DFT results

OFR2 run on Cr12Ga2Sn (I4/m, No. 87) (remark: doubtful: it includes the strain energy of another functional's geometry) finished: mixing enthalpy with respect to I4/m Cr4Sn and I4/m Cr4Ga = 1.819 meV atom⁻¹